Simulation summary

Q: What does DFT-r2SCAN give for the neutral point defect O_i in Ta2Rh3 (Fdd2) (supercell size: 30 atoms, chemical potential limit: Rh-rich)?
A: The formation energy is -1.70 eV.

Q: What does MS0 give for the neutral point defect O_i in Zr5In3 (P63/mcm) (supercell size: 32 atoms, chemical potential limit: In-rich) (remark: doubtful: it includes the strain energy of another functional's geometry)?
A: The formation energy is -5.71 eV.